Formula	Space group	Case	Theory	Result
rhombohedral ordered GaP₀.₂As₀.₈	R3m	-	DFT (PBEsol)	lowest optical phonon frequency at Γ (imaginary shown as negative) 44.44 cm-1
cubic NbO (niobium monoxide)	Pm3̄m	(110)-plane biaxial strain: +3%, cell clamped out of plane	SevenNet-0 (machine-learned potential)	lowest optical phonon frequency at Γ (imaginary shown as negative) 37.90 cm-1
cubic TiFeNiAl	F4̄3m	(001) in-plane biaxial strain of +1.5%	DFT (r2SCAN)	lowest optical phonon frequency at Γ (imaginary shown as negative) 210.2 cm-1
rhombohedral BaHfBi₂	R3̄m	(0001) in-plane biaxial strain of -2%	DFT (r2SCAN)	lowest optical phonon frequency at Γ (imaginary shown as negative) 72.32 cm-1
monoclinic Ca₂SnF₈	C2/m	applied [010]–[001] shear of +1.5%	DFT (PBEsol)	lowest optical phonon frequency at Γ (imaginary shown as negative) 102.0 cm-1; relative permittivity ε_r (electronic contribution, averaged over directions) 2.299; n_avg (long-wavelength limit, mean over directions) 1.516
Cu2ZnGeTe4	I-4	-0.5% biaxial strain in the (001) plane	MACE-MPA-0 (machine-learned potential)	lowest optical phonon frequency at Γ (imaginary shown as negative) 53.39 cm-1
cubic TiPt₂Al	Fm3̄m	-	PET-OMAD-S (machine-learned potential)	lowest optical phonon frequency at Γ (imaginary shown as negative) -29.76 cm-1
tetragonal LiZrIn₆	P4/mmm	-	PET-MAD-S 1.6 (machine-learned potential)	lowest optical phonon frequency at Γ (imaginary shown as negative) 67.96 cm-1